## CaMg3Si4O12 [C2, No. 5]
DFT-HSE06 results
calculated minimum direct band gap: 6.74 eV
calculated band-gap energy (incl. SOC): 6.73 eV

## Ca3Zr2SnN6 [C2/m, No. 12]
DFT-HSE06 results
calculated minimum direct band gap: 2.53 eV
calculated band-gap energy (incl. SOC): 2.02 eV
calculated SOC-corrected minimum direct gap: 2.53 eV

## C18H18Cl2N2O2 [P-1, No. 2]
DFT-HSE06 results
calculated minimum direct band gap: 3.87 eV
calculated band-gap energy (incl. SOC): 3.77 eV

## Ti2VO6 [Pnnm, No. 58]
DFT-HSE06 results
calculated minimum direct band gap: 3.01 eV

## K3TiBr6 [P21/c, No. 14]
DFT-HSE06 results
calculated minimum direct band gap: 2.77 eV

## RbSnClF2 [Cm, No. 8]
DFT-HSE06 results
calculated minimum direct band gap: 4.75 eV
calculated band-gap energy (incl. SOC): 4.46 eV
calculated SOC-corrected minimum direct gap: 4.68 eV

## LaSb5O12 [R-3m, No. 166]
GW (G₀W₀@r2SCAN) results
calculated minimum direct band gap: 5.73 eV
quasi-particle pole strength at the valence band top: 0.78
quasiparticle renormalization factor Z at the CBM: 0.82
calculated band-gap energy (incl. SOC): 5.49 eV
calculated SOC-corrected minimum direct gap: 5.72 eV

## Y2ZnPtO6 [P21/c, No. 14]
DFT-HSE06 results
calculated minimum direct band gap: 3.56 eV
calculated band-gap energy (incl. SOC): 3.49 eV
calculated SOC-corrected minimum direct gap: 3.49 eV

## RbPrSiTe4 [P21/m, No. 11]
r2SCAN+rVV10 results
remark: 4f levels left out
calculated minimum direct band gap: 1.31 eV
calculated band-gap energy (incl. SOC): 1.06 eV
calculated SOC-corrected minimum direct gap: 1.17 eV

## TmPaN2Se [I4mm, No. 107]
DFT-HSE06 results
remark: 4f levels left out
calculated minimum direct band gap: 2.68 eV
calculated band-gap energy (incl. SOC): 2.29 eV
calculated SOC-corrected minimum direct gap: 2.36 eV

## Rb2U2HfTe6 [C2/m, No. 12]
DFT-HSE06 results
calculated minimum direct band gap: 0.82 eV

## C19H13N5O2 [Cc]
DFT-HSE06 results
calculated minimum direct band gap: 4.54 eV
calculated band-gap energy (incl. SOC): 4.54 eV